First-principles data

amorphous InGaZnO4, O atom (bonded to 2 In, 1 Ga and 1 Zn; 3.65 Å from the defect) at an O vacancy holding one H (charge -1; as H on metal; the missing O was bonded to 1 In and 2 Ga; nearest metals Ga at 1.5 Å, Zn at 1.6 Å, Zn at 2.3 Å, Ga at 2.5 Å and Ga at 3.0 Å); HSE06 on r²SCAN geometries (remark: such values missed their lab check; a learned potential made the glass; metals trap two of the electrons, and in HSE06 such forms are almost never as stable as charge +1); ¹⁷O quadrupole coupling constant (C_Q) -1.26 MHz
amorphous 3:2:1 indium-gallium-zinc oxide, O atom (of a hydroxyl; neighbours Zn at 2.10 Å (which has 5 O), In at 2.30 Å (5 O), In at 2.47 Å (6 O), In at 2.58 Å (6 O); H at 0.975 Å; 0.97 Å from the defect) at interstitial H (charge -1; as a hydroxyl; nearest metals Zn at 2.3 Å, Ga at 2.5 Å, In at 2.7 Å, In at 2.7 Å and In at 2.7 Å); r2SCAN meta-GGA (remark: such values missed their lab check; a learned potential made the glass; it may ionize in a larger cell; metals trap two of the electrons, and in HSE06 such forms are almost never as stable as charge +1; includes a lasting rearrangement of the glass); ¹⁷O quadrupole coupling constant (C_Q) -6.04 MHz; electric field gradient asymmetry parameter 0.26
a-In-Zn-O (cation ratio In:Zn = 1:5), O atom (bonded to 4 Zn; 3.52 Å from the defect) at an O vacancy holding one H (charge +1; as H on metal; the missing O was bonded to 1 In and 3 Zn; nearest metals Zn at 1.9 Å, Zn at 2.0 Å, In at 2.4 Å, Zn at 2.8 Å and Zn at 3.1 Å); r2SCAN meta-GGA (remark: such values missed their lab check; a learned potential made the glass); ¹⁷O quadrupole coupling constant (C_Q) -2.80 MHz; electric field gradient asymmetry parameter 0.32
glassy Ga2O3, O atom (bonded to 3 Ga; 2.30 Å from the defect) at interstitial H (charge -1; as a hydroxyl; nearest metals Ga at 2.4 Å, Ga at 2.4 Å, Ga at 2.8 Å, Ga at 3.2 Å and Ga at 3.4 Å); r2SCAN meta-GGA (remark: such values missed their lab check; a learned potential made the glass; metals trap two of the electrons, and in HSE06 such forms are almost never as stable as charge +1; includes a lasting rearrangement of the glass); ¹⁷O quadrupole coupling constant (C_Q) 5.38 MHz; electric field gradient asymmetry parameter 0.42
amorphous 3:1:1 indium-gallium-zinc oxide, O atom (bonded to 1 In, 1 Ga and 1 Zn; 3.91 Å from the defect) at an O vacancy holding one H (charge +1; as H on metal; the missing O was bonded to 3 In; nearest metals In at 2.1 Å, In at 2.1 Å, In at 2.1 Å, Ga at 3.5 Å and In at 3.8 Å); LAK on r²SCAN geometries (remark: such values missed their lab check; a learned potential made the glass); ¹⁷O quadrupole coupling constant (C_Q) 3.77 MHz
amorphous In-Ga-Zn oxide (In:Ga:Zn = 4:1:1), O atom (bonded to 3 In; 2.68 Å from the defect) at an O vacancy (charge 0; the missing O was bonded to 3 In; nearest metals In at 1.5 Å, In at 1.9 Å, In at 2.9 Å, In at 3.5 Å and In at 3.7 Å); r2SCAN meta-GGA (remark: such values missed their lab check; a learned potential made the glass; the structure isn't a minimum in HSE06); ¹⁷O quadrupole coupling constant (C_Q) 4.57 MHz; electric field gradient asymmetry parameter 0.36
amorphous 4:2:3 indium-gallium-zinc oxide, O atom (bonded to 2 In and 2 Zn at 2.03 to 2.26 Å), quenched, defect-free, sample ID 4; r²SCAN with semicore states (remark: such values missed their lab check; a learned potential made the glass); ¹⁷O quadrupole coupling constant (C_Q) 2.42 MHz
amorphous 5:1:6 indium-gallium-zinc oxide, O atom (bonded to 3 In at 2.05 to 2.14 Å), quenched, defect-free, sample ID 2; HSE06 on r²SCAN geometries (remark: such values missed their lab check; a learned potential made the glass); ¹⁷O quadrupole coupling constant (C_Q) 3.62 MHz
amorphous 10:1:1 indium-gallium-zinc oxide, O atom (neighbours In at 2.11 Å (which has 6 O), In at 2.13 Å (4 O), In at 2.18 Å (6 O), In at 2.26 Å (5 O); 2.7 Å from the defect) at an O vacancy holding two H (charge 0; as two H on metals; the missing O was bonded to 4 In; nearest metals In at 2.1 Å, In at 2.2 Å, In at 2.3 Å, In at 2.3 Å and In at 3.4 Å); r2SCAN meta-GGA (remark: such values missed their lab check; a learned potential made the glass); ¹⁷O quadrupole coupling constant (C_Q) -1.94 MHz; electric field gradient asymmetry parameter 0.16
a-In-Zn-O (cation ratio In:Zn = 2:1), O atom (neighbours Zn at 2.03 Å (which has 4 O), In at 2.16 Å (5 O), In at 2.21 Å (5 O), In at 2.47 Å (6 O); 2.4 Å from the defect) at interstitial H (charge -1; as H on metal; nearest metals In at 1.8 Å, In at 1.9 Å, Zn at 2.9 Å, In at 3.0 Å and Zn at 3.4 Å); LAK on r²SCAN geometries (remark: such values missed their lab check; a learned potential made the glass; usually not the lowest form at this charge; the sign means little, as η is near 1); ¹⁷O quadrupole coupling constant (C_Q) 2.64 MHz; electric field gradient asymmetry parameter 0.85
amorphous In-Zn oxide (In:Zn = 1:3), O atom (bonded to 3 In and 1 Zn at 1.93 to 2.33 Å), defect-free, quenched sample 3; r2SCAN meta-GGA (remark: such values missed their lab check; a learned potential made the glass; the sign means little, as η is near 1); ¹⁷O quadrupole coupling constant (C_Q) 3.42 MHz; electric field gradient asymmetry parameter 0.90
a-In-Ga-O (cation ratio In:Ga = 1:1), O atom (bonded to 3 In and 1 Ga; 3.65 Å from the defect) at interstitial H (charge -1; as H on metal; nearest metals Ga at 1.7 Å, In at 2.0 Å, Ga at 2.7 Å, In at 3.3 Å and In at 3.3 Å); LAK on r²SCAN geometries (remark: such values missed their lab check; a learned potential made the glass; usually not the lowest form at this charge); ¹⁷O quadrupole coupling constant (C_Q) -2.99 MHz
amorphous 2:1:1 indium-gallium-zinc oxide, O atom (bonded to 1 In, 1 Ga and 1 Zn at 1.86 to 2.10 Å), quenched, defect-free, sample ID 3; LAK on r²SCAN geometries (remark: such values missed their lab check; a learned potential made the glass); ¹⁷O quadrupole coupling constant (C_Q) 4.84 MHz
amorphous 2:1:3 indium-gallium-zinc oxide, O atom (neighbours Zn at 1.94 Å (which has 4 O), Zn at 1.99 Å (4 O), In at 2.10 Å (6 O), In at 2.25 Å (5 O); 2.75 Å from the defect) at an O vacancy holding one H (charge -1; as H on metal; the missing O was bonded to 2 In and 1 Zn; nearest metals Zn at 1.8 Å, In at 2.1 Å, In at 2.3 Å, In at 3.3 Å and In at 3.4 Å); r2SCAN meta-GGA (remark: such values missed their lab check; a learned potential made the glass; metals trap two of the electrons, and in HSE06 such forms are almost never as stable as charge +1; includes a lasting rearrangement of the glass); ¹⁷O quadrupole coupling constant (C_Q) -2.20 MHz; electric field gradient asymmetry parameter 0.41
amorphous 5:1:3 indium-gallium-zinc oxide, O atom (bonded to 4 In; 3.98 Å from the defect) at an O vacancy holding two H (charge +2; as one H on metal and a hydroxyl; the missing O was bonded to 3 In and 1 Zn; nearest metals In at 2.0 Å, In at 2.5 Å, In at 2.6 Å, Zn at 2.6 Å and In at 3.6 Å); HSE06 on r²SCAN geometries (remark: such values missed their lab check; a learned potential made the glass); ¹⁷O quadrupole coupling constant (C_Q) -2.25 MHz
amorphous 2:2:1 indium-gallium-zinc oxide, O atom (bonded to 2 In, 1 Ga and 1 Zn; 2.95 Å from the defect) at interstitial H (charge -1; as H on metal; nearest metals In at 1.7 Å, Ga at 2.5 Å, Ga at 2.6 Å, Ga at 3.3 Å and Ga at 3.3 Å); HSE06 on r²SCAN geometries (remark: such values missed their lab check; a learned potential made the glass; the structure isn't a minimum in HSE06; usually not the lowest form at this charge); ¹⁷O quadrupole coupling constant (C_Q) -3.26 MHz